r2SCAN gives CoLa2Ni3 (space group R-3m) (remark: metallic, and in good metals electrons carry most of the heat) a bulk over shear modulus of 3.91, a longitudinal sound speed of 3.80 km/s, a transverse sound speed of 1.66 km/s, a mean sound speed of 1.87 km/s, a Debye temperature of 220 K and a minimum lattice thermal conductivity of 0.62 W/(m K).